| Compound | Symmetry | Method | Remark | E_form [eV/atom] |
|---|---|---|---|---|
| Ge4Si3C | P3m1, #156 | HSE06 hybrid DFT | - | 0.36 |
| Ta2VRh | P4/mmm | HSE06 hybrid DFT | doubtful: it includes the strain energy of another functional's geometry | -0.42 |
| NbBS | R-3m, #166 | RPA@r²SCAN | - | -1.06 |
| ordered Cd0.625Mg0.375Se0.5Te0.5 | R3m, #160 | r2SCAN meta-GGA | - | -0.87 |
| Hg3SSe2 | Cmc21 | DFT-LDA | doubtful: it includes the strain energy of another functional's geometry | -0.20 |
| BeHg4SSe4 | R3m, #160 | optB86b-vdW | doubtful: it includes the strain energy of another functional's geometry | -0.21 |
| HfNiC | P-62m, #189 | SevenNet-l3i5 (machine-learned potential) | - | -0.32 |
| Ta2IrCo3 | R-3m | r²SCAN+rVV10 | doubtful: the cells may be in different spin or electronic states, so their differences needn't come from the stated change | -0.27 |